DFT results

Crystal; Symmetry; Case; Functional; Vacuum work function [eV]
Ti2VGa intermetallic; Cmcm; (110) slab; r²SCAN; 4.10
erbium chromium cobalt silicide (ErCrCoSi2); P4/mmm; (001) slab; r²SCAN; 2.76
Ta2W2C3; R-3m; (10-17) surface; r²SCAN; 3.90
Ru2Fe4Sr2BaGe6; I4/mmm; (001) slab; r²SCAN; 1.32
Mn2CuGa intermetallic; Fm-3m; (211) slab; r²SCAN; 4.40
D019 Fe3Sn; P63/mmc; (0001) surface; r²SCAN; 4.53
FeIr3 intermetallic; I4/mmm; (111) slab; r²SCAN; 4.92
iron palladium phosphide (FePdP); Pnma; (101) slab; r²SCAN; 4.55
niobium tungsten oxide (NbWO4); I41md; (110) slab; r²SCAN; 4.96
rhenium cobalt boride (ReCoB); Pnma; (112) slab, no spin; r²SCAN; 5.07
hafnium titanium iron antimonide (Hf3Ti4Fe16Sb); P-43m; (100) slab; r²SCAN; 3.99
Sc2GeTe; R-3m; (10-17) slab; r²SCAN; 4.47
titanium chromium germanide (TiCrGe); Pnma; (101) slab; r²SCAN; 4.06
Ti2AlN; P63/mmc; (10-12) surface; r²SCAN; 3.61
V2PdAu2 intermetallic; C2/m; (11-2) slab; r²SCAN; 4.68
GaInGe2Te; Imma; (101) slab; r2SCAN+rVV10; 4.50
Mo3Fe intermetallic; Pm-3n; (111) slab; GGA-PBEsol; 4.21
BaSn2 intermetallic; P-3m1; (10-11) slab; r²SCAN; 3.39
Sc5Co2Pd4Sn2Sb3; I-4m2; (100) surface; r²SCAN; 4.01
platinum aluminum silicide (Pt2Al3Si); Pmma; (100) slab; r²SCAN; 4.62
Cu3Au-type Pt3Mn; -; (111) slab; r²SCAN; 5.14
scandium zirconium oxide (Sc2ZrO); Cmmm; (130) slab; r²SCAN; 3.90
tungsten aluminum silicide (W2Al4Si); C2/m; (10-1) slab; r²SCAN; 3.75
magnesium vanadium boride (MgV2B6); P63/mmc; (10-11) slab; GGA-PBEsol; 4.37
Lu2CoRu3 intermetallic; R-3m; (01-12) slab; r²SCAN; 3.68
chromium telluride (Cr5Te6); P-31m; (10-10) slab; r²SCAN; 4.71
tungsten silicide (W4Si); I4/m; (310) slab; r²SCAN; 4.77
Au2Ga3Al intermetallic; C2221; (110) slab; r²SCAN; 4.42
WMnB; Fmmm; (111) surface; r²SCAN; 4.13
yttrium aluminum hydride (Y3AlH4); P4/mmm; (101) slab; r²SCAN; 3.29
Nb2Fe intermetallic; P-3m1; (10-10) slab; r²SCAN; 3.88
Fe5Ir7 intermetallic; Cmmm; (061) slab; r²SCAN; 5.11